Calculated properties

Calculations on a neutral Ru vacancy defect (Vac_Ru) in orthorhombic RuSc3Si3 [Pnma] (Ru-rich) with DFT-r2SCAN yield an E_f of 2.99 eV. With r2SCAN+rVV10 with HSE06 band edges, we obtain for a Mg dopant on an In site (Mg_In) in tetragonal In2Se2S [I4_1md] (growth conditions giving the lowest defect formation energy) (remark: further charges may be stable) an E_form at the VBM (q = +1) of 1.69 eV, an E_form at the VBM (q = 0) of 1.39 eV and an E_form at the VBM (q = -1) of 2.13 eV.